First-principles data

Compound & Symmetry & System & Functional & Density of electronic states g(E) within roughly 0.2 eV on either side of the Fermi level [states/eV per atom] \\
\hline
Ta$_2$Si & I4/mcm & - & TM & 0.531 \\
ZrCd3 & Pm-3m & (111) surface, 15.0 Å film & HSE03 & 0.660 \\